Computed values

BaCa3Pd [Pm-3m, No. 221], palladium-site cadmium, 1 out of 8 by r2SCAN meta-GGA => a 5.838 Å, average bond length at the dopant site (6 nearest neighbors) 3.069 Å, per-atom volume change ΔV/V_0 2.201 %
La2Rh3GaSi4 [P-4m2], neutral Rh vacancy (5-fold site), 30-atom cell, from the pure elements by PET-OMAD-S (machine-learned potential) => ΔE_f 2.06 eV
VCr4Al [P4/mmm, No. 123] by DFT (PBEsol) => bulk modulus 186 GPa
Hf2ZnIn, slab cut parallel to the (110) plane, thickness of about 8 Å, with substitution of the outermost In by Ga by HSE06 hybrid DFT => calculated energy gap 0.00 eV